Calculated properties

compound  space group  system  method  result
Ru2NbN2  R3m  on the lattice of Hf2NbN2  r2SCAN meta-GGA  electronic DOS in a window of about ±0.2 eV centered on the Fermi energy 0.745 states/eV per atom
Ti3AlN4  R-3m  -  rVV10  electronic DOS in a window of about ±0.2 eV centered on the Fermi energy 0.386 states/eV per atom
trigonal BiNbC2  P3m1  -  r2SCAN+rVV10  electronic DOS in a window of about ±0.2 eV centered on the Fermi energy 0.405 states/eV per atom
monoclinic HfTaPd2Si4  Pm  (100) biaxial strain, ε = +2%  GGA-PBE  electronic DOS in a window of about ±0.2 eV centered on the Fermi energy 0.303 states/eV per atom; strain energy E_s 7.895 meV atom⁻¹; direction-averaged in-plane stress σ_ip (positive for tension) 3.846 GPa